DFT results

AgTl2VCl6, (10-10) film, about 12 Å thick (on the ordered crystal's own axes), with I for the outermost Cl by hybrid DFT (HSE06) → ionization potential (IP) 6.42 eV